Simulation summary

* the reaction SiH4* + F* → SiH3* + HF* on Si-terminated ZrSi2(021) (axes c < a < b): harmonic transition-state theory on optB88-vdW//rev-vdW-DF2 (remark: the same calculation in rev-vdW-DF2 missed its lab check on barriers; only an estimate, as no saddle converged) log10 of the forward rate constant in site⁻¹ s⁻¹ at 200 °C and unit coverages 2.3, log10 of the forward rate constant in site⁻¹ s⁻¹ at 300 °C and unit coverages 4.1, log10 of the forward rate constant in site⁻¹ s⁻¹ at 400 °C and unit coverages 5.3, common logarithm of the rate constant of the back reaction in s⁻¹ per site, at 300 °C and unit coverages 7.8
* loss of one H atom from adsorbed CH3CNCH3 to the surface, forming CH3NCCH2* and H*, on Al-terminated Ni2Al3(10-11): harmonic transition-state theory on RPBE//rev-vdW-DF2 log₁₀ of the forward rate constant kf (s⁻¹) at 200 °C 1.4, log₁₀ of the forward rate constant kf (s⁻¹) at 300 °C 3.4, log₁₀ of the forward rate constant kf (s⁻¹) at 400 °C 4.9, common logarithm of the rate constant of the back reaction in s⁻¹ per site, at 300 °C and unit coverages -0.6
* SiH3N(CH3)2* → SiH2N(CH3)2* + H* on tetragonal WSi2(112), Si-terminated, 9.6 CO nm⁻² precoverage, supercell area of 1.24 nm²: harmonic transition-state theory on optB88-vdW//rev-vdW-DF2 (remark: the same calculation in rev-vdW-DF2 missed its lab check on clean surfaces' barriers; the surface itself rearranges; the layer rearranges into a lower form than its reference; an adsorbed state may be short-lived; the layer has a lower arrangement that the search missed; the barrier may be far too high, as the path may not begin at the reactant's lowest pose; the saddle has no imaginary mode on a rigid slab; counts from the reactant's rearranged layer; the search may have missed a lower arrangement of the layer; may include a further rebuilding of the surface; the layer is metastable; may be too fast, as any rise to the separated fragments isn't counted) log₁₀ of the forward rate constant kf (s⁻¹) at 200 °C 5.0, log₁₀ of the forward rate constant kf (s⁻¹) at 300 °C 6.3, log₁₀ of the forward rate constant kf (s⁻¹) at 400 °C 7.3
* reaction C2H6* → 2 CH3* on Al/Cu-terminated η2-CuAl(001) (axes b < c < a): harmonic transition-state theory on r2SCAN+rVV10//rev-vdW-DF2 (remark: the same calculation in rev-vdW-DF2 missed its lab check on barriers) log₁₀ of the forward rate constant kf (s⁻¹) at 200 °C -10.5, log₁₀ of the forward rate constant kf (s⁻¹) at 300 °C -6.3, log₁₀ of the forward rate constant kf (s⁻¹) at 400 °C -3.4, common logarithm of the rate constant of the back reaction in s⁻¹ per site, at 300 °C and unit coverages -11.0, log10 of the reaction probability per incident gas molecule at 300 °C -18.1
* reaction Si2Cl6* → 2 SiCl3* on Ni/Si-terminated NiSi(010) (axes b < a < c): harmonic transition-state theory on r2SCAN+rVV10//rev-vdW-DF2 (remark: the same calculation in rev-vdW-DF2 missed its lab check on barriers; a lower path, on which other bonds change too, may exist; DFT didn't follow the whole path) log₁₀ of the forward rate constant kf (s⁻¹) at 200 °C 9.8, log₁₀ of the forward rate constant kf (s⁻¹) at 300 °C 10.2, log₁₀ of the forward rate constant kf (s⁻¹) at 400 °C 10.5, common logarithm of the rate constant of the back reaction in s⁻¹ per site, at 300 °C and unit coverages -6.5, log10 of the reaction probability per incident gas molecule at 300 °C -1.6
* the reaction Cu(Me-amd)* → Cu(CH3NC(CH2)NCH3)* + H* on Al/Cu-terminated θ-CuAl2(101), Me-amd: N,N'-dimethylacetamidinate: harmonic transition-state theory on r2SCAN+rVV10//rev-vdW-DF2 (remark: the same calculation in rev-vdW-DF2 missed its lab check on barriers) log₁₀ of the forward rate constant kf (s⁻¹) at 200 °C -3.3, log₁₀ of the forward rate constant kf (s⁻¹) at 300 °C -0.7, log₁₀ of the forward rate constant kf (s⁻¹) at 400 °C 1.1, common logarithm of the rate constant of the back reaction in s⁻¹ per site, at 300 °C and unit coverages 6.0, log10 of the reaction probability per incident gas molecule at 300 °C 0.0
* reaction Ru(tmm)(CO)3* + O* → Ru(CO)3* + CH2C(CH2)CH2O* on Ru(10-11), tmm: trimethylenemethane: harmonic transition-state theory on rev-vdW-DF2 (remark: this method missed its lab check on barriers; only an estimate, as no saddle converged) log10 of the forward rate constant in site⁻¹ s⁻¹ at 200 °C and unit coverages -4.4, log10 of the forward rate constant in site⁻¹ s⁻¹ at 300 °C and unit coverages -1.4, log10 of the forward rate constant in site⁻¹ s⁻¹ at 400 °C and unit coverages 0.8
* the reaction Rh(hfac)(CO)2* → Rh(CO)2* + hfac* on Rh(211) precovered with 11.2 B per nm², 1.78 nm² cell, hfac: hexafluoroacetylacetonate: harmonic transition-state theory on rev-vdW-DF2 (remark: this method missed its lab check on clean surfaces' barriers; the surface itself rearranges; DFT didn't follow the whole path; may be too fast, as any rise to the separated fragments isn't counted) log₁₀ of the forward rate constant kf (s⁻¹) at 200 °C 4.9, log₁₀ of the forward rate constant kf (s⁻¹) at 300 °C 6.3, log₁₀ of the forward rate constant kf (s⁻¹) at 400 °C 7.4, log10 of the reaction probability per incident gas molecule at 300 °C 0.0